amorphous Ga2O3, O vacancy holding one H (charge 0; as H on metal; the missing O was bonded to 3 Ga; nearest metals Ga at 1.8 Å, Ga at 2.3 Å, Ga at 2.8 Å, Ga at 3.1 Å and Ga at 3.6 Å); LAK on r2SCAN geometries (remark: not checked against measurements; a learned potential made the glass; this form is never the stable one in HSE06); second-moment width √M2 of the full In, Ga and H ESR hyperfine envelope 156.3 mT; rms EPR linewidth ΔB_rms (whole pattern, In, Ga and H hyperfine structure, top-contributing nucleus left out) 10.1 mT; spin participation ratio (as a fraction of a cell of about 180 atoms) 0.022
the aqueous oxidation of the Si-Sb bond of SiH2(OH)-SbH2 (a cluster model of antimony-doped silicon) by H2SO5, 3 further explicit waters, etchant at 1 mol/L, its parts already together, one-step oxidation; r2SCAN-D4/SMD//B3LYP-D4 (remark: this method missed its lab check; the change with temperature is unreliable; a lower path may exist); log10 k (Eyring, per bond, k in s⁻¹, 80 °C, 1 M preassociated etchant) 3.6; log10 k (Eyring, per bond, k in s⁻¹, 130 °C, 1 M preassociated etchant) 3.6
Mo_i in amorphous GeSe, defect charge +6, EF at mid-gap, mean over cells (lowest-energy site in each); DD-PBE0 on r2SCAN geometries (remark: not checked against measurements; a learned potential made the glass; an electronic state is unsure); solution energy relative to a free molybdenum atom -2.31 eV
(0001) surface of β-Si3N4 covered with 6.0 F/nm² and 6.0 NH/nm², top Si atom (originally bonded to 3 N and 1 F) carrying 1 Br (the surface has 1 F fewer), simulation cell with a 1.50 nm² cross-section parallel to the surface; r2SCAN+rVV10; q_Bader(Si) 3.13 e; displacement of the Si atom toward the vacuum 0.03 Å; shortest bond distance from the Si atom to the surface 1.69 Å; number of remaining Si–surface bonds 3
the reactant complex of the gas-phase abstraction Ta(CH3O)5 + H → Ta(CH3O)4(HCHO) + H2, doublet; PW6B95-D3(BJ)//ωB97X-D3(BJ) (remark: not checked against measurements); enthalpy change from the free reactants at 298 K -0.8 kJ/mol
the reaction SiH3CH3* → CH3* + SiH3* on Si-terminated TaSi2(10-12) precovered with 3.9 N(CH3)2 per nm², 1.53 nm² cell; harmonic transition-state theory on optB88-vdW//rev-vdW-DF2 (remark: the same calculation in rev-vdW-DF2 missed its lab check on clean surfaces' barriers; an adsorbed state may be short-lived; the layer rearranges into a higher form than its reference, and a lower one may exist; only an estimate, as no saddle converged); log10 k_fwd (s⁻¹) at 200 °C -17.0; log10 k_fwd (s⁻¹) at 300 °C -12.3; log10 k_fwd (s⁻¹) at 400 °C -8.9
Al replacing Ru at the coincidence heterointerface of RuAl(110) and the Ta-terminated (0001) face of WC-prototype TaN, substitution on the most open Ru site at one antisite atom per 1.51 nm², 6:10 surface-cell supercell, twisted 24.7°, TaN strained by 1.6% and -0.5%; DFT-r2SCAN (remark: not checked against measurements; an idealized interface, with no sites tried inside the TaN); segregation energy relative to a substitutional site in bulk RuAl (negative = favorable segregation) 0.68 eV
the reaction SiCH3* → CH3* + Si* on Ni-terminated δ-Ni2Si(100) (axes b < a < c) precovered with 13.4 Si per nm², 1.05 nm² cell; r2SCAN+rVV10//rev-vdW-DF2 (remark: the same calculation in rev-vdW-DF2 missed its lab check on clean surfaces' barriers; the surface itself rearranges); activation barrier relative to the adsorbed reactant 1.49 eV; reverse Ea relative to isolated adsorbed products 2.21 eV; transition-state energy relative to that on the clean surface, both referenced to the gas phase 0.99 eV
surface-fluorinated α-Al2O3(0001), 10.2 F nm⁻², ligand transfer F* + SiBr4 → Br* + SiFBr3, which hands Br to a top Al atom (originally bonded to 2 O and 2 F), simulation cell with a 1.37 nm² cross-section parallel to the surface; rev-vdW-DF2//r2SCAN+rVV10 (remark: not checked against measurements; the starting site has a lower form); adsorption energy before reaction (negative if bound) -0.26 eV; ΔE (separated reactants → separated products) -0.28 eV; reaction energy before product desorption, relative to the separated reactants -0.66 eV; reaction energy of the product desorption step 0.38 eV
Zn_Hf near the a-HfO2/a-InGa3Zn2O8 interface, a-HfO2, 2.5 Å from interface 2, 6-fold O-coordinated site, EF = VBM of a-InGa3Zn2O8, μ referenced to hcp Zn and hcp Hf; HISS (remark: one site in one model; includes a wider rearrangement of the stack; not converged with the cell's size; a hybrid's energy for a metal is a doubtful reference; not checked against measurements); formation energy (q = 0) 8.37 eV
amorphous HfO2 slab bearing 6.7 OH per square nanometer of surface, band of the bend of OH bonded to two Hf (the 2nd highest in wavenumber of 6 such; 2 modes per cell), cell covering 1.2 square nanometres; r2SCAN+rVV10 (remark: not checked against measurements; one small patch, and a learned potential made the glass); infrared intensity I⊥ (per cell, field perpendicular to the surface plane) 15 km/mol
polar orthorhombic (Pca21) HfO2 with Sc on 6.25% of the cation sites and compensating vacancies on 1.56% of the O sites, (111) film at -1% biaxial strain, one quasi-random Hf30Sc2O63 cell, lowest unconstrained path found for polarization reversal in 32 formula units; DFT (LDA) (remark: not checked against measurements); switching barrier Eb 34.1 meV per formula unit